Relaxed structures from a DFT study of an O vacancy near the interface of amorphous La2O3 on amorphous HfO2

They can include metastable forms and reference structures, such as a clean host or a free molecule. Learned potentials proposed many of the starting structures, and made any amorphous part.

A periodic cell (Hf40La36O133, charge +1, net moment 1 μB), relaxed in r2SCAN:
209
Lattice="11 0 0 0 11 0 0 0 24.8596" pbc="T T T"
La 2.034 9.091 0.106
La 1.232 4.677 0.303
O 4.476 6.153 0.297
Hf 9.7 7.086 0.357
O 0.856 10.813 0.838
O 0.626 7.285 0.875
La 7.682 10.47 1.019
La 4.382 1.949 1.098
O 0.329 3.004 1.481
La 7.425 4.537 1.494
O 8.96 8.458 1.549
O 5.936 8.579 1.581
O 9.48 5.575 1.701
O 2.909 8.491 2.111
O 6.016 0.624 2.264
O 3.686 3.811 2.344
O 9.29 0.542 2.55
La 3.941 6.033 2.849
La 0.713 0.792 2.932
O 3.219 0.81 3.122
O 6.28 5.781 3.086
La 4.576 9.805 3.238
La 0.718 7.963 3.326
O 8.055 3.559 3.521
La 7.664 7.712 3.485
La 10.537 4.247 3.644
O 1.507 5.88 3.787
La 7.569 1.293 3.963
O 0.913 2.55 4.514
La 3.411 2.758 4.517
O 9.697 7.874 4.519
O 6.664 9.487 4.504
O 0.905 10.052 4.479
O 4.204 4.942 5.038
O 3.848 8.264 5.023
O 5.736 2.261 5.234
La 6.518 4.522 5.331
O 7.303 6.668 5.842
O 9.986 4.347 5.853
La 9.834 9.994 5.856
O 8.533 0.926 6.112
La 2.602 10.422 6.239
La 2.57 6.384 6.333
O 0.649 7.691 6.526
La 9.603 6.513 6.639
La 5.635 8.221 6.605
O 2.786 1.896 6.716
La 0.455 2.616 6.898
O 5.049 10.463 7.126
O 0.539 10.819 7.252
La 6.566 1.21 7.38
O 1.652 4.544 7.622
O 9.099 8.805 7.715
O 6.454 3.52 7.887
O 4.334 5.849 7.862
O 3.053 8.701 7.862
La 3.885 3.484 8.245
La 0.648 8.784 8.61
O 9.627 5.975 8.938
O 5.893 8.138 9.103
O 0.475 2.39 9.321
La 4.34 9.992 9.403
O 7.416 0.242 9.509
O 4.481 1.393 9.524
La 7.696 4.801 9.552
La 8.019 8.937 9.77
La 0.575 4.925 9.933
La 3.986 6.615 9.977
O 1.712 7.065 10.025
O 2.072 10.329 10.036
La 9.718 0.97 10.191
O 2.889 4.046 10.348
O 10.221 9.588 10.444
O 9.037 3.314 10.545
La 2.128 1.462 10.703
O 5.879 4.111 11.108
La 6.158 1.793 11.29
O 3.92 8.585 11.568
O 7.839 5.959 11.715
La 1.318 8.857 11.811
O 8.371 1.151 12.146
O 0.105 1.347 12.212
O 3.872 1.635 12.349
O 4.421 5.896 12.345
O 7.629 9.524 12.329
O 0.943 4.623 12.421
O 10.81 7.07 12.356
La 3.164 3.913 12.778
Hf 6.369 5.158 12.815
La 9.612 3.228 12.88
La 8.697 7.658 13.096
O 2.049 10.716 13.231
O 7.195 3.309 13.328
Hf 4.247 7.703 13.331
O 6.038 0.766 13.601
O 2.241 7.476 13.592
Hf 8.041 10.951 13.639
O 6.244 7.191 13.671
Hf 0.753 6.148 13.823
Hf 3.886 0.369 13.991
Hf 0.423 0.576 14.134
O 9.886 9.87 14.115
O 4.432 9.44 14.421
O 5.234 4.382 14.48
O 9.595 1.512 14.552
O 1.356 2.268 14.629
O 10.602 4.549 14.725
O 7.918 5.83 14.819
Hf 6.297 2.458 14.949
O 2.401 5.016 14.88
O 10.331 7.232 15.025
O 4.2 1.998 15.058
O 7.666 8.962 15.433
O 4.47 7.054 15.48
O 7.501 0.77 15.673
Hf 6.575 7.117 15.741
O 2.733 10.87 15.908
Hf 1.137 3.698 15.972
O 8.078 3.329 16.055
Hf 4.135 4.886 16.122
Hf 9.397 5.425 16.149
Hf 9.736 8.917 16.063
O 10.998 0.002 16.193
Hf 3.968 9.088 16.409
O 5.137 0.015 16.489
Hf 9.298 1.431 16.668
O 5.462 3.02 16.865
O 2.92 3.424 16.878
O 0.409 5.66 16.892
O 8.698 7.183 17.047
Hf 6.846 10.249 17.044
Hf 3.773 1.517 17.153
O 10.695 2.895 17.166
O 5.955 5.573 17.201
O 2.237 8.361 17.166
O 5.774 8.438 17.223
O 8.846 10.427 17.434
O 3.355 6.039 17.636
Hf 1.462 10.328 17.553
O 10.865 8.911 17.744
Hf 7.119 3.664 17.855
O 1.863 1.36 18.044
O 8.776 4.872 18.054
O 7.909 1.812 18.198
Hf 1.437 6.613 18.289
O 3.501 10.279 18.267
O 1.433 4.504 19.008
Hf 4.859 6.263 18.953
O 6.274 10.308 18.996
O 10.125 1.037 19.112
O 4.62 1.667 19.117
Hf 0.596 2.62 19.162
Hf 8.905 6.511 19.191
O 8.493 8.495 19.228
Hf 9.871 9.995 19.332
O 0.944 10.29 19.574
O 6.87 6.506 19.661
O 10.872 6.942 19.663
O 4.468 4.558 19.809
O 7.042 3.419 19.858
Hf 4.483 10.762 19.942
O 2.735 6.644 20.09
O 4.806 7.953 20.071
Hf 6.716 8.622 20.172
Hf 8.459 1.844 20.318
O 9.961 3.275 20.324
Hf 5.239 2.83 20.723
O 1.742 2.598 20.837
Hf 2.441 4.681 20.816
O 8.503 10.746 20.803
O 3.163 9.629 21.144
O 9.083 5.845 21.296
O 10.357 9.1 21.26
O 5.755 9.943 21.419
O 0.664 5.198 21.524
Hf 1.241 9.93 21.487
O 4.14 1.047 21.641
O 6.692 1.666 21.591
Hf 3.636 7.65 21.832
O 7.621 7.948 21.822
Hf 10.83 7.015 21.947
O 3.753 3.504 22.002
Hf 10.123 4.018 22.287
O 6.142 4.228 22.287
O 9.064 2.188 22.421
O 1.561 8.102 22.436
Hf 7.382 5.949 22.499
O 3.014 5.846 22.597
Hf 8.602 9.579 22.57
O 1.113 0.429 22.706
O 5.412 6.684 22.677
Hf 2.514 2.001 22.8
Hf 5.084 10.736 23.142
Hf 7.208 2.614 23.352
O 0.646 3.098 23.371
O 8.4 4.38 23.441
O 9.763 8.124 23.425
Hf 4.521 4.776 23.599
O 4.152 8.832 23.649
O 10.602 5.736 23.66
O 6.737 9.425 23.831
O 9.045 10.808 23.999
O 3.448 0.596 24.116
O 6.186 1.019 24.203
O 3.098 3.388 24.348
O 7.456 6.633 24.459
La 10.538 1.379 24.616
Hf 5.714 7.763 24.645
O 5.882 3.613 24.753

A periodic cell (Hf40La36O133, charge +2), relaxed in r2SCAN:
209
Lattice="11 0 0 0 11 0 0 0 24.8596" pbc="T T T"
La 2.072 9.075 0.11
La 1.26 4.697 0.276
O 4.478 6.156 0.29
Hf 9.719 7.096 0.37
O 0.653 7.263 0.875
O 0.94 10.819 0.872
La 7.674 10.427 1.046
La 4.376 1.996 1.088
O 0.405 3.054 1.494
La 7.365 4.62 1.524
O 9.044 8.485 1.601
O 5.919 8.565 1.572
O 9.45 5.596 1.713
O 9.29 0.882 2.078
O 2.937 8.516 2.124
O 6.01 0.728 2.184
O 3.714 3.853 2.351
La 0.783 0.848 2.941
La 3.943 6.088 2.87
O 3.228 0.818 3.138
O 6.277 5.833 3.094
La 4.637 9.853 3.23
La 0.706 8 3.311
O 8.061 3.618 3.503
La 7.692 7.757 3.516
La 10.545 4.282 3.632
O 1.536 5.937 3.838
La 7.61 1.297 3.884
O 6.992 9.814 4.121
O 0.95 2.587 4.51
La 3.462 2.78 4.521
O 9.718 7.865 4.54
O 0.861 10.088 4.452
O 3.952 8.313 4.996
O 4.241 4.95 5.058
O 5.803 2.24 5.169
La 6.563 4.518 5.328
O 10.011 4.373 5.843
O 7.292 6.708 5.86
La 9.842 9.998 5.886
O 8.589 0.964 6.051
La 2.65 10.418 6.235
La 2.504 6.33 6.302
O 0.66 7.705 6.535
O 2.845 1.887 6.705
La 9.603 6.527 6.655
La 5.514 8.025 6.796
La 0.479 2.607 6.885
O 5.132 10.386 7.132
O 0.586 10.832 7.238
La 6.595 1.184 7.329
O 1.689 4.533 7.599
O 9.133 8.819 7.743
O 6.447 3.517 7.848
O 4.359 5.936 7.836
O 3.083 8.718 7.864
La 3.919 3.489 8.25
La 0.67 8.804 8.618
O 9.623 5.963 8.941
O 5.888 8.1 9.194
O 0.478 2.401 9.301
La 4.358 10.005 9.432
O 7.423 0.259 9.492
O 4.48 1.403 9.506
La 7.696 4.802 9.561
La 8.033 8.969 9.79
La 0.56 4.92 9.951
La 3.953 6.591 10.015
O 1.692 7.062 10.019
O 2.093 10.332 10.038
La 9.722 0.995 10.195
O 2.889 4.056 10.343
O 10.234 9.61 10.448
O 9.052 3.326 10.546
La 2.126 1.468 10.691
O 5.868 4.12 11.09
La 6.157 1.798 11.287
O 3.898 8.569 11.57
O 7.859 5.918 11.743
La 1.306 8.864 11.82
O 8.366 1.156 12.143
O 0.106 1.366 12.211
O 3.873 1.622 12.332
O 7.633 9.522 12.319
O 0.937 4.627 12.422
O 4.397 5.881 12.36
O 10.803 7.074 12.358
La 3.145 3.893 12.797
Hf 6.352 5.151 12.813
La 9.594 3.241 12.891
La 8.687 7.649 13.103
O 2.042 10.72 13.228
O 7.172 3.3 13.318
Hf 4.232 7.695 13.336
O 6.033 0.758 13.594
O 2.227 7.488 13.604
Hf 8.041 10.951 13.634
O 6.235 7.183 13.663
Hf 0.746 6.154 13.825
Hf 3.882 0.361 13.978
Hf 0.417 0.583 14.132
O 9.879 9.87 14.113
O 4.426 9.435 14.419
O 9.588 1.511 14.549
O 5.225 4.377 14.483
O 1.348 2.274 14.632
O 10.595 4.556 14.728
O 7.909 5.832 14.835
Hf 6.285 2.448 14.944
O 2.392 5.018 14.879
O 4.184 1.996 15.04
O 10.321 7.235 15.03
O 7.661 8.953 15.435
O 4.459 7.05 15.476
O 7.496 0.759 15.667
Hf 6.561 7.117 15.735
O 2.721 10.872 15.905
O 8.068 3.316 16.043
Hf 1.125 3.703 15.976
Hf 4.122 4.888 16.12
Hf 9.732 8.926 16.066
Hf 9.398 5.441 16.153
O 10.986 10.994 16.193
Hf 3.954 9.087 16.405
O 5.127 0.014 16.485
Hf 9.289 1.428 16.666
O 5.447 3.017 16.854
O 2.908 3.427 16.877
O 0.408 5.667 16.896
Hf 6.834 10.242 17.04
Hf 3.752 1.514 17.129
O 8.706 7.191 17.068
O 10.684 2.898 17.167
O 5.946 5.574 17.199
O 2.219 8.361 17.157
O 5.757 8.433 17.221
O 8.834 10.421 17.438
O 3.341 6.05 17.634
Hf 1.452 10.328 17.557
Hf 7.107 3.675 17.828
O 10.86 8.909 17.758
O 1.85 1.361 18.04
O 8.77 4.871 18.051
O 7.89 1.812 18.19
Hf 1.425 6.632 18.288
O 3.488 10.267 18.262
Hf 4.855 6.282 18.936
O 1.414 4.507 19.014
O 6.269 10.3 18.999
O 10.106 1.044 19.088
O 4.594 1.653 19.089
Hf 0.591 2.619 19.158
Hf 8.894 6.511 19.189
O 8.492 8.499 19.248
Hf 9.862 9.999 19.334
O 0.929 10.311 19.583
O 6.863 6.52 19.66
O 10.857 6.936 19.683
O 7.017 3.43 19.828
O 4.443 4.572 19.78
Hf 4.471 10.749 19.934
O 2.719 6.656 20.092
O 4.802 7.963 20.066
Hf 6.717 8.623 20.185
Hf 8.447 1.847 20.276
O 9.957 3.255 20.351
Hf 5.192 2.838 20.645
O 1.74 2.598 20.837
Hf 2.424 4.692 20.81
O 8.502 10.766 20.812
O 3.146 9.62 21.124
O 9.067 5.822 21.32
O 10.349 9.108 21.268
O 5.745 9.944 21.424
O 6.645 1.68 21.528
Hf 1.233 9.932 21.494
O 4.124 1.045 21.621
O 0.656 5.192 21.55
Hf 3.628 7.663 21.816
O 7.632 7.957 21.844
O 3.759 3.514 21.981
Hf 10.817 7.015 21.95
O 6.15 4.25 22.248
Hf 10.117 4.003 22.317
O 9.008 2.193 22.443
O 1.554 8.099 22.434
Hf 7.397 5.968 22.533
O 3.018 5.857 22.595
Hf 8.614 9.599 22.582
O 1.135 0.413 22.74
O 5.423 6.689 22.675
Hf 2.517 2.002 22.784
Hf 5.119 10.766 23.142
Hf 7.142 2.66 23.223
O 0.628 3.079 23.382
O 9.774 8.148 23.447
O 8.383 4.341 23.526
Hf 4.519 4.793 23.578
O 4.158 8.852 23.634
O 10.568 5.739 23.669
O 6.736 9.444 23.841
O 9.03 10.839 24.015
O 3.495 0.626 24.108
O 6.278 1.062 24.17
O 3.105 3.406 24.321
O 7.465 6.661 24.482
Hf 5.701 7.774 24.633
La 10.574 1.324 24.695
O 5.905 3.624 24.73

A periodic cell (Hf40La36O133), relaxed in r2SCAN:
209
Lattice="11 0 0 0 11 0 0 0 24.8596" pbc="T T T"
La 1.997 9.147 0.087
La 1.207 4.694 0.314
O 4.46 6.154 0.296
Hf 9.698 7.103 0.335
O 0.618 7.333 0.847
O 0.7 10.781 0.869
La 7.646 10.484 0.958
La 4.428 1.95 1.103
O 0.358 2.972 1.481
La 7.499 4.505 1.48
O 8.911 8.473 1.493
O 9.557 5.556 1.646
O 5.917 8.553 1.589
O 2.901 8.535 2.063
O 6.005 0.527 2.27
O 3.811 3.802 2.371
La 4.001 6.037 2.86
La 0.763 0.776 2.96
O 3.245 0.835 3.107
O 6.332 5.774 3.098
La 4.558 9.788 3.24
La 0.766 7.97 3.312
O 9.478 0.116 3.399
La 7.681 7.733 3.47
O 8.129 3.579 3.551
La 10.58 4.262 3.658
O 1.557 5.863 3.712
La 7.593 1.31 3.935
O 0.957 2.567 4.526
La 3.449 2.773 4.518
O 9.735 7.833 4.481
O 1.104 10.013 4.481
O 6.592 9.41 4.553
O 3.865 8.171 4.99
O 4.238 4.941 5.058
O 5.765 2.257 5.227
La 6.562 4.527 5.318
La 9.857 10.092 5.684
O 7.321 6.669 5.845
O 10.044 4.382 5.865
O 8.487 0.955 6.147
La 2.643 10.471 6.242
La 2.598 6.404 6.33
O 0.676 7.675 6.52
La 9.61 6.565 6.628
La 5.655 8.226 6.571
O 2.825 1.933 6.738
La 0.479 2.636 6.9
O 5.059 10.47 7.127
O 0.556 10.89 7.19
La 6.567 1.23 7.367
O 1.671 4.562 7.652
O 9.109 8.848 7.661
O 3.065 8.717 7.848
O 6.456 3.554 7.887
O 4.345 5.869 7.877
La 3.905 3.514 8.249
La 0.641 8.855 8.544
O 9.602 6.017 8.949
O 5.905 8.14 9.116
O 0.458 2.417 9.326
La 4.36 10.006 9.391
O 7.401 0.251 9.516
O 4.473 1.41 9.538
La 7.677 4.83 9.539
La 8.047 8.944 9.695
La 0.58 4.97 9.906
La 3.981 6.648 9.969
O 1.7 7.11 10.006
O 2.081 10.355 10.008
La 9.697 0.993 10.171
O 2.882 4.073 10.354
O 10.235 9.613 10.414
O 8.98 3.305 10.528
La 2.125 1.483 10.682
O 5.86 4.132 11.104
La 6.156 1.81 11.279
O 3.916 8.611 11.566
O 7.861 5.931 11.74
La 1.311 8.871 11.773
O 8.366 1.162 12.142
O 0.094 1.371 12.199
O 3.857 1.658 12.35
O 4.413 5.919 12.339
O 10.802 7.097 12.343
O 7.623 9.535 12.324
O 0.927 4.648 12.406
La 3.152 3.935 12.759
Hf 6.357 5.167 12.813
La 9.592 3.252 12.856
La 8.683 7.671 13.078
O 2.036 10.727 13.224
O 7.182 3.316 13.323
Hf 4.237 7.723 13.325
O 6.026 0.777 13.593
O 2.233 7.492 13.577
Hf 8.028 10.96 13.627
O 6.237 7.203 13.663
Hf 0.743 6.168 13.808
Hf 3.87 0.386 13.983
Hf 0.407 0.597 14.112
O 9.874 9.89 14.108
O 4.428 9.459 14.418
O 9.589 1.542 14.543
O 5.225 4.391 14.475
O 1.359 2.279 14.616
O 10.593 4.561 14.712
O 7.907 5.84 14.816
Hf 6.288 2.465 14.945
O 2.393 5.033 14.871
O 10.32 7.246 15.01
O 4.198 2.003 15.062
O 7.657 8.975 15.426
O 4.465 7.072 15.474
O 7.497 0.783 15.664
Hf 6.57 7.128 15.736
O 2.736 10.881 15.905
O 8.071 3.343 16.05
Hf 1.133 3.709 15.956
Hf 9.727 8.929 16.048
Hf 4.128 4.898 16.114
Hf 9.389 5.432 16.139
O 10.996 0.025 16.179
Hf 3.968 9.106 16.407
O 5.138 0.03 16.495
Hf 9.295 1.447 16.656
O 5.458 3.029 16.864
O 2.914 3.436 16.865
O 0.402 5.673 16.88
O 8.692 7.194 17.035
Hf 6.845 10.262 17.041
Hf 3.775 1.531 17.161
O 10.691 2.909 17.154
O 5.946 5.583 17.192
O 2.24 8.376 17.164
O 5.773 8.452 17.219
O 8.845 10.443 17.422
Hf 1.458 10.344 17.538
O 3.352 6.049 17.628
O 10.86 8.927 17.723
Hf 7.115 3.67 17.857
O 1.86 1.374 18.036
O 8.769 4.884 18.045
O 7.91 1.822 18.191
Hf 1.434 6.615 18.283
O 3.5 10.302 18.268
O 1.434 4.516 18.994
Hf 4.849 6.266 18.954
O 6.27 10.322 18.991
O 10.13 1.047 19.111
O 4.622 1.688 19.129
Hf 0.592 2.634 19.155
Hf 8.899 6.523 19.182
O 8.486 8.508 19.215
Hf 9.868 10.007 19.319
O 6.863 6.516 19.64
O 10.867 6.958 19.643
O 0.945 10.291 19.555
O 4.468 4.563 19.813
O 7.047 3.428 19.859
Hf 4.487 10.786 19.942
O 2.733 6.65 20.079
O 4.802 7.955 20.074
Hf 6.707 8.63 20.161
Hf 8.457 1.855 20.331
O 9.956 3.297 20.302
O 1.737 2.609 20.828
Hf 5.263 2.844 20.762
Hf 2.442 4.684 20.812
O 8.5 10.752 20.785
O 3.172 9.646 21.148
O 10.354 9.112 21.242
O 9.077 5.863 21.279
O 5.759 9.956 21.416
O 0.659 5.212 21.494
Hf 1.244 9.936 21.466
O 6.714 1.675 21.608
O 4.145 1.058 21.654
Hf 3.633 7.651 21.836
O 7.599 7.953 21.811
Hf 10.83 7.025 21.93
O 3.743 3.507 22.01
Hf 10.118 4.036 22.264
O 6.131 4.248 22.278
O 9.091 2.193 22.405
O 1.558 8.114 22.423
Hf 7.372 5.947 22.492
Hf 8.596 9.581 22.547
O 3.007 5.848 22.585
O 1.113 0.436 22.675
O 5.401 6.694 22.679
Hf 2.505 2.014 22.813
Hf 5.047 10.724 23.138
O 0.657 3.133 23.347
Hf 7.243 2.586 23.428
O 8.405 4.386 23.417
O 9.748 8.115 23.392
Hf 4.519 4.773 23.603
O 10.614 5.749 23.64
O 4.138 8.827 23.648
O 6.725 9.43 23.844
O 9.061 10.785 23.975
O 3.41 0.588 24.126
O 6.14 1 24.201
O 3.096 3.398 24.366
O 7.446 6.628 24.448
La 10.533 1.425 24.567
O 5.887 3.625 24.738
Hf 5.702 7.749 24.651

A periodic cell (Hf40La36O133, charge +2), relaxed in HSE06:
209
Lattice="11 0 0 0 11 0 0 0 24.8596" pbc="T T T"
La 2.071 9.043 0.141
La 1.216 4.664 0.277
O 4.469 6.164 0.299
Hf 9.708 7.083 0.376
O 0.636 7.272 0.893
O 0.956 10.799 0.886
La 4.399 2.002 1.081
La 7.668 10.42 1.055
O 0.411 3.022 1.508
La 7.375 4.632 1.543
O 9.001 8.453 1.606
O 5.903 8.581 1.562
O 9.474 5.556 1.694
O 9.286 0.864 2.078
O 2.928 8.488 2.142
O 6.016 0.746 2.174
O 3.753 3.832 2.37
La 0.821 0.83 2.949
La 3.94 6.051 2.859
O 3.242 0.809 3.149
O 6.282 5.846 3.096
La 4.641 9.846 3.21
La 0.706 7.984 3.323
O 8.064 3.629 3.516
La 7.687 7.776 3.538
La 10.567 4.255 3.644
O 1.548 5.936 3.842
La 7.609 1.302 3.868
O 6.976 9.827 4.054
O 0.867 10.068 4.439
O 0.98 2.571 4.506
La 3.496 2.758 4.522
O 9.714 7.888 4.554
O 4.241 4.953 5.043
O 3.957 8.407 5.034
O 5.824 2.259 5.17
La 6.546 4.54 5.305
O 10.094 4.389 5.84
O 7.274 6.715 5.867
La 9.871 9.997 5.889
O 8.556 0.911 6.018
La 2.687 10.397 6.225
La 2.485 6.287 6.304
O 0.662 7.649 6.569
O 2.885 1.907 6.705
La 9.593 6.526 6.657
La 5.489 8.019 6.823
La 0.549 2.608 6.886
O 5.151 10.394 7.163
O 0.621 10.813 7.208
La 6.61 1.192 7.313
O 1.732 4.509 7.611
O 9.166 8.809 7.742
O 4.337 5.96 7.836
O 6.443 3.51 7.88
O 3.079 8.748 7.873
La 3.937 3.489 8.281
La 0.676 8.822 8.61
O 9.62 5.895 8.908
O 5.883 8.132 9.197
O 0.496 2.382 9.292
La 4.348 10.013 9.426
O 7.452 0.298 9.469
O 4.446 1.401 9.553
La 7.723 4.779 9.591
La 8.036 9.034 9.763
La 0.552 4.894 9.939
La 3.92 6.615 10.009
O 1.672 7.067 10.017
O 2.097 10.331 10.056
La 9.724 1.027 10.216
O 2.884 4.067 10.349
O 10.237 9.648 10.41
O 9.135 3.369 10.573
La 2.12 1.452 10.706
O 5.883 4.095 11.1
La 6.116 1.797 11.31
O 3.885 8.564 11.562
O 7.858 5.903 11.767
La 1.304 8.858 11.808
O 8.334 1.177 12.132
O 0.084 1.372 12.213
O 4.399 5.886 12.333
O 7.648 9.521 12.306
O 3.836 1.655 12.36
O 0.914 4.653 12.407
O 10.776 7.12 12.379
La 3.123 3.926 12.775
Hf 6.34 5.14 12.813
La 9.578 3.244 12.906
La 8.661 7.651 13.123
O 2.014 10.717 13.228
O 7.163 3.301 13.335
Hf 4.223 7.694 13.328
O 6.007 0.759 13.582
O 2.22 7.474 13.573
Hf 8.026 10.961 13.619
O 6.22 7.175 13.664
Hf 0.727 6.164 13.813
Hf 3.85 0.365 13.986
Hf 0.387 0.58 14.129
O 9.844 9.876 14.12
O 4.389 9.434 14.416
O 9.559 1.503 14.541
O 5.195 4.366 14.473
O 1.315 2.268 14.626
O 10.575 4.574 14.726
O 2.372 5.009 14.868
O 7.896 5.849 14.872
Hf 6.267 2.444 14.951
O 10.311 7.248 15.043
O 4.177 1.976 15.066
O 4.436 7.044 15.464
O 7.647 8.934 15.455
O 7.471 0.733 15.658
Hf 6.523 7.114 15.736
O 2.701 10.87 15.914
O 8.03 3.264 16.045
Hf 1.102 3.7 15.964
Hf 4.099 4.88 16.115
Hf 9.72 8.953 16.082
Hf 9.418 5.507 16.16
O 10.963 10.987 16.188
Hf 3.923 9.095 16.408
O 5.105 10.998 16.497
Hf 9.257 1.433 16.66
O 5.427 3.027 16.859
O 2.883 3.422 16.865
O 0.415 5.657 16.899
Hf 6.814 10.228 17.037
Hf 3.739 1.511 17.138
O 8.744 7.224 17.105
O 10.676 2.882 17.169
O 5.924 5.574 17.197
O 2.2 8.366 17.18
O 5.726 8.429 17.21
O 8.809 10.428 17.447
O 3.337 6.045 17.636
Hf 1.433 10.34 17.575
Hf 7.101 3.675 17.822
O 10.841 8.948 17.775
O 8.747 4.893 18.027
O 1.837 1.364 18.054
O 7.887 1.819 18.201
Hf 1.429 6.614 18.306
O 3.467 10.277 18.265
Hf 4.844 6.275 18.944
O 1.405 4.508 19.028
O 6.248 10.279 18.999
O 10.093 1.048 19.118
O 4.586 1.649 19.097
Hf 0.572 2.621 19.166
Hf 8.887 6.519 19.193
O 8.487 8.501 19.283
Hf 9.849 10.005 19.353
O 6.854 6.531 19.65
O 0.913 10.321 19.604
O 10.851 6.936 19.686
O 6.997 3.429 19.823
O 4.426 4.572 19.793
Hf 4.456 10.748 19.938
O 2.712 6.652 20.094
O 4.795 7.946 20.085
Hf 6.704 8.622 20.199
Hf 8.433 1.85 20.288
O 9.942 3.259 20.359
Hf 5.183 2.84 20.65
Hf 2.417 4.689 20.821
O 8.488 10.768 20.833
O 1.723 2.61 20.851
O 3.132 9.613 21.118
O 9.062 5.832 21.332
O 10.344 9.114 21.288
O 5.723 9.945 21.427
O 6.632 1.694 21.537
Hf 1.228 9.934 21.508
O 4.11 1.042 21.622
O 0.647 5.189 21.565
Hf 3.618 7.668 21.825
O 7.615 7.959 21.859
O 3.753 3.51 21.994
Hf 10.811 7.01 21.958
Hf 10.11 3.998 22.323
O 6.138 4.257 22.263
O 8.99 2.199 22.448
O 1.548 8.103 22.445
Hf 7.391 5.971 22.546
O 3.02 5.857 22.589
Hf 8.609 9.594 22.596
O 5.417 6.692 22.695
O 1.141 0.414 22.755
Hf 2.51 2.006 22.795
Hf 5.113 10.777 23.146
Hf 7.133 2.673 23.232
O 0.605 3.065 23.409
O 9.758 8.125 23.449
O 8.377 4.347 23.521
Hf 4.507 4.801 23.591
O 4.144 8.861 23.642
O 10.569 5.73 23.678
O 6.726 9.457 23.848
O 9.038 10.819 24.036
O 3.508 0.655 24.115
O 6.275 1.071 24.17
O 3.091 3.424 24.333
O 7.453 6.654 24.495
Hf 5.694 7.779 24.632
La 10.582 1.29 24.722
O 5.91 3.635 24.749
